crystal & case & functional & remark & result \\
\hline
gaseous (CH3)2CHNNNC(CH3)2 & - & ωB97M-V//ωB97X-D3(BJ) & not checked against measurements & IE_ad 7.83 eV \\
gaseous Si(NMe2)(NEtMe) & name: (dimethylamido)(ethylmethylamido)silicon & ωB97M-V//ωB97X-D3(BJ) & not checked against measurements & IE_ad 7.45 eV \\
gaseous MnI(CO)4 & name: tetracarbonyliodomanganese & PBE0-D3(BJ)//ωB97X-D3(BJ) & not checked against measurements; a ground state's spin is unsure & IE_ad 7.99 eV \\
gaseous BH(tBu) & name: (tert-butyl)hydridoboron & ωB97M-V//ωB97X-D3(BJ) & not checked against measurements & first adiabatic ionization energy (cation relaxes to a rearranged structure) 5.67 eV \\